Relaxed structures from a DFT study of Fe on Ga's site near the interface of amorphous Al2O3 on amorphous InGaZnO4

They can include metastable forms and reference structures, such as a clean host or a free molecule. Learned potentials proposed many of the starting structures, and made any amorphous part.

A periodic cell (Al52FeGa19In20O158Zn20, charge +1, net moment 4 μB), relaxed in HSE06:
270
Lattice="11 0 0 0 11 0 0 0 25.6374" pbc="T T T"
O 7.586 9.455 0.239
O 0.27 9.891 0.221
Fe 8.2 3.709 0.373
In 2.609 3.954 0.461
Zn 6.766 0.136 0.619
O 5.721 7.199 0.642
Zn 3.607 0.542 0.691
O 8.853 5.199 1.022
Ga 5.698 5.336 1.082
In 3.603 7.539 1.065
O 1.409 7.699 1.101
In 9.42 9.073 1.071
O 5.974 3.248 1.181
In 10.993 6.134 1.169
O 3.844 5.403 1.283
O 9.057 2.75 1.547
O 3.058 2.238 1.626
Zn 0.046 2.845 1.608
O 3.354 9.762 1.552
O 0.322 0.939 1.688
Zn 1.488 9.624 1.802
O 5.554 0.336 2.135
O 0.815 4.463 2.228
O 9.695 7.419 2.489
Ga 5.851 2.077 2.558
O 8.873 10.43 2.63
O 6.394 5.592 2.87
Zn 8.407 5.833 2.999
Ga 10.434 0.246 3.13
O 4.366 7.725 3.082
Ga 2.917 2.01 3.43
In 4.361 9.902 3.414
O 0.47 9.671 3.484
Zn 8.874 2.815 3.571
O 7.241 1.876 3.729
O 1.149 6.691 3.674
O 4.673 2.648 3.884
Ga 10.808 7.911 3.929
Zn 5.039 4.684 4.027
Ga 1.356 4.84 3.985
O 2.942 0.316 4.075
O 9.241 4.543 4.228
Zn 2.957 7.104 4.28
In 6.076 7.394 4.312
O 6.163 9.462 4.331
O 10.14 1.508 4.396
O 1.713 2.975 4.372
In 7.626 10.903 4.408
O 3.233 5.162 4.573
O 7.952 6.942 5.019
Zn 1.687 10.123 5.011
O 3.075 8.81 5.155
O 6.222 4.142 5.519
Ga 5.695 2.363 5.556
Zn 0.132 2.746 5.652
O 10.689 8.041 5.712
O 8.93 10.163 5.843
O 0.811 4.82 5.854
In 8.244 5.022 5.958
O 6.662 0.917 6.057
O 5.131 6.806 6.119
In 2.758 3.97 6.336
O 4.11 2.26 6.563
Zn 0.315 6.468 6.699
In 8.764 8.222 6.683
O 0.996 10.658 6.76
In 3.969 8.265 6.962
Zn 2.763 0.851 7.114
O 9.735 2.486 7.126
In 9.953 0.378 7.163
O 1.478 2.475 7.181
Zn 5.633 5.365 7.414
O 9.427 6.251 7.361
O 4.239 10.35 7.359
O 1.841 7.561 7.586
O 7.439 4.438 7.793
O 7.045 8.786 7.811
In 6.412 10.817 7.79
Ga 0.938 9.159 7.868
O 3.967 4.458 7.954
O 8.374 0.377 8.548
In 8.045 2.567 8.55
Ga 4.358 2.699 8.536
O 10.204 8.916 8.452
O 6.034 1.905 8.655
In 0.236 3.038 8.784
Zn 8.556 5.537 9.014
O 3.31 1.141 9.097
O 4.234 8.279 9.069
Ga 3.897 10.17 9.246
O 10.896 0.981 9.309
O 5.916 6.068 9.31
O 1.995 9.699 9.346
O 9.457 3.836 9.635
Zn 2.272 7.524 9.579
In 6.322 8.115 9.654
O 5.666 10.4 9.903
Zn 1.616 0.489 10.011
O 1.625 3.907 10.017
Ga 9.996 7.97 10.074
O 8.331 7.102 10.203
O 4.474 3.41 10.368
Ga 4.7 5.266 10.409
O 0.471 6.947 10.39
In 9.347 0.253 10.534
Zn 6.008 1.371 10.575
O 7.931 1.79 10.707
O 3.2 6.382 10.801
Ga 2.818 3.015 11.181
O 9.754 9.38 11.292
O 2.08 1.402 11.606
In 1.192 5.355 11.624
In 9.146 3.108 11.716
O 3.412 9.344 11.839
Zn 7.501 6.392 11.985
Ga 4.224 7.501 12.003
O 5.921 8.437 11.989
O 5.412 5.912 12.06
O 5.201 1.226 12.286
O 10.951 3.712 12.299
Zn 5.046 10.318 12.342
O 10.09 1.039 12.473
O 2.809 4.213 12.542
O 8.09 4.672 12.474
Ga 0.889 1.243 12.972
Ga 9.809 8.931 13.098
O 8.302 7.8 13.248
Ga 2.296 9.122 13.317
O 0.546 8.288 13.425
Zn 4.332 4.859 13.461
O 3.247 7.367 13.527
Ga 5.956 2.027 13.713
O 0.593 5.632 13.654
O 7.819 2.213 13.78
Ga 6.686 8.462 13.814
O 1.507 10.758 13.871
O 5.876 3.827 14.037
Al 0.056 4.02 14.101
Al 7.728 4.106 14.102
O 6.26 10.215 14.083
O 0.835 2.426 14.331
O 9.515 10.009 14.556
Al 0.645 7.002 14.661
In 9.29 1.11 14.806
O 9.416 3.855 14.863
O 7.441 5.614 15.077
O 3.083 9.251 15.107
O 5.725 7.631 15.247
Al 3.625 7.527 15.337
O 5.335 1.47 15.4
O 4.116 5.71 15.35
O 10.187 7.277 15.598
Al 1.912 10.459 15.623
Al 6.184 10.946 15.692
O 3.057 3.4 15.798
O 1.964 6.786 15.763
Al 5.808 5.732 15.859
O 0.672 4.264 16.022
Al 9.816 9.019 16.028
Al 1.379 2.519 16.067
Al 2.447 5.054 16.077
Al 8.632 6.525 16.067
O 7.829 0.331 16.233
O 2.22 1.006 16.303
O 8.176 8.291 16.346
Al 4.589 2.786 16.413
O 0.444 9.698 16.372
O 10.491 1.893 16.473
Al 9.79 3.592 16.678
O 5.727 4.136 16.797
O 5.522 9.77 16.809
Al 6.508 8.246 16.95
O 8.059 2.841 17.246
O 8.928 5.175 17.207
O 3.948 7.682 17.29
O 6.657 6.422 17.384
Al 7.272 4.36 17.63
O 2.715 10.187 17.71
Al 7.894 1.182 17.784
O 2.506 5.217 17.847
Al 4.171 9.329 17.847
O 4.275 1.958 17.924
O 1.52 2.598 18.048
Al 2.621 1.069 18.139
Al 0.972 9.607 18.085
Al 2.716 6.887 18.321
O 10.319 3.539 18.496
O 6.476 0.563 18.644
O 1.367 7.968 18.555
O 10.191 9.12 18.581
Al 10.88 1.815 18.659
Al 1.152 4.319 18.653
O 6.741 8.523 18.724
O 0.855 0.23 18.84
O 9.315 0.848 18.769
O 0.124 5.767 18.903
Al 9.46 5.075 19.216
Al 7.21 6.814 19.16
O 7.468 4.772 19.338
O 8.947 6.857 19.336
Al 10.698 7.463 19.28
Al 5.106 1.537 19.463
O 4.547 9.37 19.629
Al 9.483 10.332 19.659
Al 6.376 9.999 19.79
O 3.331 0.909 19.882
O 3.463 6.758 19.927
O 1.894 4.258 20.343
O 5.983 2.831 20.437
O 5.954 6.417 20.358
O 0.457 1.941 20.459
O 7.991 10.195 20.5
Al 0.967 0.221 20.728
Al 4.845 7.791 20.727
Al 6.158 4.648 20.779
O 5.567 0.385 20.876
O 9.786 4.721 20.943
O 2.055 9.776 20.852
Al 3.742 10.491 20.928
Al 2.958 5.501 21.047
O 0.11 7.494 21.006
O 10.433 10.404 21.098
Al 1.32 3.02 21.48
O 6.194 8.817 21.46
O 4.381 4.601 21.637
Al 6.61 1.691 21.79
Al 0.07 5.796 21.804
Al 1.662 8.185 21.766
O 3.614 8.256 21.995
O 1.834 6.301 22.145
Al 7.601 9.637 22.123
O 8.272 2.36 22.225
O 7.199 4.875 22.286
Al 8.878 4.211 22.38
O 2.704 2.463 22.509
O 1.002 0.475 22.55
O 0.475 4.005 22.641
O 3.858 10.939 22.735
Al 4.154 3.383 22.897
Al 10.604 10.248 22.873
O 7.007 0.13 22.99
O 9.056 9.085 22.993
O 5.632 2.437 23.099
O 9.809 5.952 23.087
Al 2.475 0.859 23.315
O 0.75 8.851 23.278
O 5.059 6.486 23.608
Al 4.155 7.939 23.619
Al 6.594 5.775 23.686
Al 5.358 10.847 23.668
Al 8.727 1.76 23.844
Al 9.301 7.471 23.756
O 9.99 0.537 24.177
O 9.321 3.55 24.168
O 7.606 7.161 24.19
O 5.378 9.156 24.241
Al 0.091 3.928 24.32
O 4.086 3.496 24.671
O 2.841 8.05 24.752
O 2.167 0.536 24.98
Al 5.737 2.682 24.978
Al 1.056 8.386 25.002
O 5.211 0.851 25.138
O 6.679 4.612 25.067
O 7.529 2.022 25.17
Al 6.567 8.215 25.166
O 0.569 2.559 25.321
O 0.992 5.109 25.251
O 10.259 7.633 25.256
Al 0.441 0.725 25.467

A periodic cell (Al52FeGa19In20O158Zn20, net moment 5 μB), relaxed in HSE06:
270
Lattice="11 0 0 0 11 0 0 0 25.6374" pbc="T T T"
O 7.577 9.464 0.219
O 0.256 9.909 0.227
Fe 8.249 3.716 0.393
In 2.577 3.959 0.476
Zn 6.899 0.227 0.622
O 5.684 7.217 0.621
Zn 3.538 0.559 0.657
Ga 5.689 5.341 1.038
O 8.991 5.289 1.117
In 3.571 7.528 1.051
O 1.389 7.716 1.108
In 9.403 9.075 1.051
O 5.971 3.224 1.173
In 10.958 6.139 1.165
O 3.84 5.398 1.27
O 3.085 2.229 1.629
Zn 0 2.881 1.627
O 3.343 9.819 1.569
O 0.404 0.95 1.726
O 9.092 2.645 1.672
Zn 1.465 9.655 1.812
O 0.92 4.47 2.19
O 5.83 0.285 2.316
O 9.665 7.53 2.523
O 8.825 10.547 2.502
Ga 5.854 2.101 2.568
O 6.382 5.584 2.839
Zn 8.445 5.814 2.97
Ga 10.387 0.285 3.09
O 4.295 7.707 3.059
Ga 2.872 2.025 3.427
In 4.286 9.881 3.446
O 0.431 9.718 3.492
Zn 8.886 2.837 3.584
O 1.078 6.71 3.698
O 7.187 2.038 3.837
O 4.631 2.665 3.865
Ga 10.764 7.974 3.95
Zn 5.016 4.673 3.969
Ga 1.368 4.868 3.969
O 2.925 0.349 4.114
In 7.396 10.894 4.139
O 9.313 4.549 4.279
Zn 2.894 7.116 4.259
In 6.013 7.328 4.283
O 1.668 3.002 4.367
O 6.035 9.382 4.399
O 10.149 1.439 4.503
O 3.23 5.179 4.558
O 7.897 6.897 4.999
Zn 1.634 10.184 5.031
O 2.985 8.826 5.125
Ga 5.718 2.399 5.505
O 6.184 4.203 5.522
O 8.757 10.069 5.518
Zn 0.155 2.949 5.687
O 10.629 8.103 5.741
O 6.571 0.863 5.943
O 0.873 4.909 5.885
In 8.247 5.008 5.965
O 5.065 6.839 6.124
In 2.806 4.035 6.37
In 9.787 0.531 6.506
O 4.149 2.323 6.58
In 8.659 8.226 6.573
Zn 0.285 6.538 6.721
O 0.837 10.733 6.726
In 3.876 8.297 6.933
O 9.744 2.596 7.042
Zn 2.756 0.941 7.119
O 1.508 2.538 7.195
O 4.158 10.392 7.299
Zn 5.638 5.401 7.391
O 9.395 6.306 7.371
O 1.738 7.694 7.613
In 6.38 10.816 7.677
O 7.435 4.432 7.792
O 7.065 8.81 7.81
Ga 0.83 9.309 7.924
O 3.997 4.495 8.003
O 8.447 0.421 8.161
In 8.097 2.557 8.516
Ga 4.423 2.721 8.562
O 6.091 1.892 8.659
O 10.144 9.06 8.653
In 0.253 3.02 8.819
Zn 8.563 5.511 9.021
O 4.206 8.326 9.027
O 3.346 1.169 9.117
Ga 3.895 10.22 9.191
O 5.921 6.111 9.284
O 1.986 9.77 9.354
O 10.979 1.09 9.546
O 9.447 3.792 9.639
Zn 2.259 7.592 9.58
In 6.302 8.138 9.648
O 5.709 10.381 9.786
O 1.667 3.903 10.023
In 9.378 10.929 9.998
Zn 1.681 0.513 10.147
O 8.332 7.058 10.229
Ga 9.992 7.908 10.152
O 4.516 3.44 10.376
Ga 4.705 5.297 10.379
O 0.489 6.925 10.4
Zn 6.145 1.237 10.559
O 8.097 1.503 10.595
O 3.224 6.432 10.77
Ga 2.868 3.029 11.195
O 9.747 9.373 11.316
In 1.188 5.327 11.614
O 2.18 1.422 11.723
In 9.194 2.845 11.747
O 3.382 9.365 11.866
O 5.444 5.936 12.037
Zn 7.545 6.273 11.979
Ga 4.224 7.522 11.991
O 5.893 8.488 11.957
O 5.258 1.216 12.242
O 10.944 3.695 12.269
O 8.113 4.517 12.402
Zn 4.99 10.332 12.425
O 2.842 4.268 12.52
O 10.132 1.088 12.798
Ga 0.954 1.27 13.075
Ga 9.792 8.937 13.115
O 8.295 7.757 13.217
Zn 4.352 4.904 13.447
O 0.542 8.28 13.438
Ga 2.286 9.113 13.352
O 3.269 7.357 13.526
Ga 5.936 2.037 13.701
O 0.592 5.616 13.653
O 7.787 2.182 13.784
Ga 6.683 8.434 13.77
O 1.539 10.752 13.935
O 5.873 3.839 14.028
Al 0.061 3.999 14.058
Al 7.754 4.057 14.065
O 6.241 10.182 14.082
O 1.018 2.543 14.347
O 9.484 9.937 14.604
Al 0.648 6.981 14.664
In 9.304 1.067 14.796
O 9.444 3.816 14.847
O 7.471 5.577 15.044
O 3.109 9.228 15.127
O 5.745 7.603 15.227
Al 3.646 7.504 15.34
O 5.315 1.449 15.383
O 4.131 5.697 15.361
O 10.199 7.235 15.615
Al 1.948 10.436 15.679
Al 6.181 10.929 15.68
Al 5.833 5.682 15.831
O 1.977 6.772 15.756
O 3.078 3.408 15.857
Al 1.409 2.53 16.098
O 0.671 4.272 16.119
Al 2.454 5.052 16.106
Al 8.636 6.49 16.065
Al 9.83 8.971 16.06
O 7.821 0.315 16.224
O 2.24 1.003 16.326
Al 4.598 2.758 16.428
O 8.189 8.246 16.372
O 0.461 9.663 16.389
O 10.53 1.878 16.46
Al 9.829 3.579 16.667
O 5.752 4.096 16.785
O 5.528 9.747 16.8
Al 6.51 8.214 16.934
O 8.08 2.806 17.242
O 8.929 5.142 17.201
O 3.959 7.662 17.302
O 6.659 6.386 17.363
Al 7.289 4.317 17.624
O 2.719 10.16 17.7
Al 7.895 1.153 17.777
Al 4.184 9.31 17.846
O 4.29 1.93 17.94
O 2.521 5.218 17.875
O 1.534 2.583 18.075
Al 0.977 9.582 18.101
Al 2.627 1.055 18.157
Al 2.732 6.881 18.347
O 10.315 3.515 18.504
O 6.482 0.535 18.647
Al 10.882 1.796 18.648
Al 1.143 4.312 18.637
O 1.369 7.946 18.577
O 10.188 9.093 18.58
O 6.727 8.49 18.714
O 0.861 0.212 18.836
O 9.321 0.815 18.754
O 0.108 5.75 18.899
Al 7.198 6.781 19.146
Al 9.452 5.047 19.222
O 7.463 4.737 19.333
O 8.934 6.83 19.335
Al 10.685 7.437 19.285
Al 5.109 1.501 19.477
O 4.543 9.345 19.628
Al 9.474 10.307 19.657
Al 6.371 9.964 19.789
O 3.332 0.876 19.892
O 3.46 6.743 19.957
O 1.866 4.257 20.349
O 5.943 6.382 20.344
O 0.442 1.925 20.453
O 5.977 2.8 20.453
O 7.984 10.169 20.499
Al 0.958 0.209 20.722
Al 4.846 7.763 20.74
Al 6.148 4.619 20.783
O 2.035 9.761 20.84
O 5.563 0.348 20.878
Al 3.735 10.448 20.947
O 9.767 4.706 20.953
O 0.092 7.474 21.011
Al 2.946 5.479 21.065
O 10.424 10.389 21.091
O 6.199 8.778 21.447
Al 1.292 3.012 21.477
O 4.369 4.568 21.642
Al 6.597 1.658 21.807
Al 0.056 5.78 21.816
Al 1.644 8.18 21.765
O 3.606 8.297 21.985
Al 7.583 9.619 22.126
O 8.254 2.346 22.24
O 1.827 6.3 22.154
O 7.176 4.86 22.294
Al 8.857 4.202 22.396
O 0.988 0.47 22.534
O 2.68 2.459 22.499
O 0.454 3.997 22.645
O 3.85 10.944 22.75
Al 4.138 3.356 22.911
Al 10.594 10.246 22.872
O 6.982 0.105 22.987
O 9.046 9.078 22.987
O 5.602 2.384 23.118
O 9.785 5.941 23.093
Al 2.454 0.859 23.301
O 0.748 8.859 23.271
O 5.021 6.503 23.546
Al 4.137 7.963 23.612
Al 6.549 5.778 23.683
Al 5.342 10.868 23.711
Al 9.274 7.464 23.757
Al 8.708 1.742 23.859
O 9.989 0.534 24.175
O 9.3 3.54 24.186
O 7.573 7.165 24.18
O 5.36 9.163 24.233
Al 0.074 3.936 24.329
O 4.056 3.463 24.681
O 2.824 8.072 24.751
O 2.128 0.543 24.959
Al 5.729 2.664 25.003
Al 1.032 8.399 25.002
O 6.607 4.633 25.061
O 5.182 0.83 25.211
O 7.5 1.916 25.156
O 0.985 5.128 25.229
O 10.256 7.658 25.229
Al 6.551 8.235 25.165
O 0.549 2.571 25.338
Al 0.422 0.742 25.487

A periodic cell (Al52FeGa19In20O158Zn20, charge -1, net moment 4 μB), relaxed in HSE06:
270
Lattice="11 0 0 0 11 0 0 0 25.6374" pbc="T T T"
O 7.6 9.46 0.208
O 0.24 9.924 0.174
Fe 8.276 3.607 0.525
In 2.616 3.983 0.481
O 5.683 7.223 0.606
Zn 6.948 0.227 0.67
Zn 3.568 0.57 0.658
Ga 5.712 5.335 1.019
In 3.566 7.561 1.06
O 1.396 7.757 1.121
In 9.424 9.078 1.071
O 5.952 3.215 1.188
In 0.019 6.148 1.202
O 9.208 5.078 1.314
O 3.867 5.423 1.278
O 3.139 2.24 1.637
Zn 0.048 2.968 1.593
O 3.317 9.844 1.588
O 0.576 0.898 1.699
Zn 1.412 9.843 1.835
O 9.328 2.276 1.987
O 1.064 4.476 2.18
O 5.811 0.284 2.349
O 9.621 7.535 2.532
O 8.74 10.557 2.468
Ga 5.776 2.103 2.572
Ga 10.163 0.651 2.85
O 6.401 5.603 2.836
Zn 8.475 5.824 2.992
O 4.278 7.72 3.072
Ga 2.835 2.035 3.42
O 0.328 9.76 3.455
In 4.236 9.896 3.475
Zn 8.813 2.911 3.718
O 1.02 6.709 3.695
O 7.115 2.077 3.857
O 4.588 2.702 3.883
Zn 5.001 4.701 3.946
Ga 10.742 8.043 3.931
Ga 1.382 4.881 3.982
In 7.355 10.901 4.141
O 2.908 0.383 4.163
Zn 2.836 7.151 4.233
In 5.994 7.344 4.286
O 1.656 3.018 4.382
O 9.325 4.586 4.371
O 5.981 9.399 4.442
O 10.125 1.448 4.549
O 3.225 5.218 4.576
Zn 1.512 10.221 4.947
O 7.865 6.92 5.028
O 2.905 8.856 5.115
Ga 5.716 2.426 5.489
O 6.158 4.243 5.533
O 8.677 10.068 5.547
Zn 0.129 2.957 5.68
O 10.605 8.118 5.741
O 0.876 4.916 5.905
O 6.573 0.896 5.96
In 8.208 5.052 6.007
O 5.051 6.867 6.137
In 2.8 4.039 6.374
In 9.772 0.524 6.469
O 4.154 2.337 6.588
In 8.642 8.236 6.581
Zn 0.262 6.547 6.697
O 0.82 10.739 6.72
In 3.831 8.317 6.904
Zn 2.752 0.936 7.068
O 9.751 2.593 7.079
O 1.508 2.532 7.187
O 4.158 10.401 7.284
Zn 5.607 5.416 7.388
O 9.38 6.325 7.4
O 1.721 7.694 7.61
In 6.38 10.817 7.668
O 7.412 4.429 7.82
O 7.065 8.821 7.842
Ga 0.817 9.31 7.901
O 3.983 4.497 8.022
O 8.447 0.42 8.153
In 8.093 2.549 8.515
Ga 4.417 2.712 8.554
O 6.086 1.884 8.672
O 10.139 9.066 8.665
In 0.244 3.01 8.802
Zn 8.554 5.502 9.038
O 4.184 8.332 9.009
O 3.333 1.167 9.106
Ga 3.881 10.229 9.17
O 5.906 6.118 9.286
O 1.972 9.773 9.341
O 10.964 1.113 9.61
Zn 2.255 7.601 9.572
In 6.272 8.142 9.648
O 9.439 3.787 9.65
O 5.685 10.379 9.797
O 1.659 3.891 10.02
In 9.375 10.909 9.976
Zn 1.676 0.514 10.141
O 8.328 7.048 10.243
Ga 9.985 7.899 10.15
O 4.511 3.429 10.377
Ga 4.688 5.287 10.365
O 0.488 6.924 10.404
Zn 6.142 1.232 10.562
O 8.095 1.479 10.604
O 3.215 6.429 10.767
Ga 2.861 3.017 11.189
O 9.745 9.364 11.318
In 1.19 5.32 11.604
O 2.192 1.407 11.729
In 9.209 2.829 11.727
O 3.377 9.35 11.874
O 5.439 5.922 12.031
Zn 7.54 6.252 11.974
Ga 4.219 7.508 11.992
O 5.887 8.477 11.961
O 5.261 1.205 12.251
O 10.951 3.684 12.264
O 8.118 4.496 12.4
Zn 4.992 10.321 12.409
O 2.842 4.26 12.513
O 10.143 1.089 12.819
Ga 0.966 1.259 13.083
Ga 9.792 8.92 13.11
O 8.295 7.741 13.219
Zn 4.357 4.888 13.441
O 0.546 8.267 13.441
Ga 2.288 9.102 13.361
O 3.273 7.34 13.532
Ga 5.94 2.023 13.71
O 0.598 5.601 13.651
O 7.788 2.167 13.803
Ga 6.685 8.422 13.768
O 5.878 3.827 14.03
Al 0.069 3.983 14.046
O 1.543 10.741 13.95
Al 7.765 4.038 14.064
O 6.247 10.171 14.084
O 1.043 2.542 14.347
O 9.492 9.921 14.598
Al 0.657 6.964 14.662
In 9.312 1.054 14.802
O 9.46 3.805 14.844
O 7.48 5.559 15.04
O 3.112 9.21 15.132
O 5.754 7.587 15.227
Al 3.655 7.487 15.343
O 5.325 1.434 15.394
O 4.142 5.68 15.362
O 10.207 7.217 15.612
Al 1.955 10.418 15.696
Al 6.194 10.913 15.685
Al 5.845 5.66 15.83
O 1.985 6.755 15.753
O 3.09 3.393 15.866
Al 9.838 8.954 16.049
Al 1.419 2.517 16.102
O 0.685 4.258 16.137
Al 2.467 5.038 16.11
Al 8.644 6.472 16.065
O 7.835 0.293 16.229
O 2.249 0.989 16.334
Al 4.607 2.74 16.442
O 8.201 8.23 16.37
O 0.462 9.648 16.402
O 10.544 1.866 16.452
Al 9.845 3.566 16.668
O 5.765 4.077 16.791
O 5.537 9.729 16.798
Al 6.521 8.197 16.933
O 8.093 2.784 17.236
O 8.94 5.123 17.195
O 3.972 7.646 17.301
O 6.675 6.369 17.36
Al 7.307 4.295 17.627
O 2.724 10.138 17.696
Al 7.909 1.134 17.783
Al 4.195 9.295 17.849
O 2.542 5.21 17.875
O 4.294 1.91 17.95
O 1.544 2.57 18.081
Al 0.983 9.565 18.117
Al 2.632 1.034 18.169
Al 2.753 6.868 18.359
O 10.321 3.497 18.508
O 6.492 0.516 18.643
Al 1.161 4.303 18.632
O 1.382 7.924 18.572
O 10.206 9.079 18.607
Al 10.897 1.787 18.666
O 6.753 8.474 18.708
O 0.875 0.205 18.841
O 9.338 0.802 18.757
O 0.117 5.731 18.893
Al 7.215 6.765 19.145
Al 9.468 5.023 19.242
O 7.486 4.708 19.335
O 8.948 6.806 19.34
Al 10.7 7.416 19.291
Al 5.113 1.47 19.487
O 4.562 9.32 19.621
Al 9.489 10.299 19.673
Al 6.386 9.941 19.793
O 3.341 0.833 19.898
O 3.484 6.737 19.966
O 1.899 4.258 20.333
O 5.956 6.356 20.327
O 0.466 1.925 20.465
O 5.975 2.776 20.452
O 7.998 10.161 20.503
Al 0.977 0.204 20.733
Al 6.154 4.595 20.782
Al 4.873 7.741 20.755
O 2.028 9.739 20.822
O 5.575 0.318 20.873
O 9.798 4.678 20.971
O 0.108 7.455 21.01
Al 3.744 10.392 20.969
Al 2.969 5.474 21.073
O 10.436 10.397 21.105
O 6.234 8.749 21.432
Al 1.331 3.021 21.471
O 4.386 4.552 21.642
Al 6.601 1.625 21.813
Al 0.089 5.772 21.844
Al 1.645 8.18 21.77
O 3.636 8.357 21.971
Al 7.596 9.61 22.134
O 8.243 2.309 22.214
O 1.871 6.33 22.151
O 7.184 4.853 22.28
Al 8.844 4.159 22.378
O 1.023 0.451 22.537
O 2.719 2.437 22.465
O 0.577 4.051 22.647
O 3.878 10.937 22.761
Al 4.16 3.339 22.913
Al 10.605 10.246 22.888
O 6.978 0.083 22.983
O 9.058 9.07 22.996
O 5.623 2.37 23.126
O 9.83 5.958 23.105
Al 2.488 0.86 23.293
O 0.753 8.849 23.274
O 5.04 6.534 23.455
Al 4.148 7.984 23.605
Al 6.545 5.769 23.673
Al 5.363 10.876 23.742
Al 9.29 7.46 23.776
Al 8.748 1.781 23.86
O 9.356 3.528 24.057
O 10.011 0.55 24.151
O 7.585 7.145 24.19
O 5.375 9.164 24.239
Al 0.082 3.972 24.31
O 4.054 3.446 24.674
O 2.835 8.078 24.745
O 2.162 0.574 24.951
Al 5.771 2.701 25.015
O 6.538 4.622 25.028
Al 1.038 8.408 25.021
O 5.223 0.838 25.235
O 7.555 1.911 25.19
O 1.012 5.137 25.234
Al 6.569 8.237 25.166
O 0.525 2.589 25.33
O 10.258 7.646 25.256
Al 0.454 0.761 25.459
